Calculated properties

Task: estimate the r2SCAN+rVV10 result for K2PaI2Br4 in #12.
Answer: barycentre of the filled part of the I 5p band referenced to the valence band edge E_v -2.64 eV, electron occupation of the 4p subshell per bromine atom 5.4 and barycentre of the filled part of the Br 4p band referenced to the valence band edge E_v -3.47 eV